First-principles data

formula  symmetry  theory  remark  heat of formation [eV per atom]
orthorhombic AlCo₂Ti₂  Immm  r²SCAN+rVV10  -  -0.4
monoclinic CaP₄  P2₁/c  OFR2  doubtful: it includes the strain energy of another functional's geometry  -0.5
monoclinic WNbGe₂Si₂  C2/m  HSE06  -  -0.3
trigonal Sn₂AgPd₂  P3̄m1  WC  -  -0.4